Task: estimate the PET-MAD-S 1.6 (machine-learned potential) result for monoclinic BiCoTe (No. 10) (+2.4% [100] uniaxial strain).
Answer: average volume per atom 22.5 Å^3/atom